Q: What does HSE06 hybrid DFT give for SnMoTe4 in Pmmn?
A: The electronic DOS in a window of about ±0.4 eV centered on the Fermi energy is 0.428 states/eV per atom.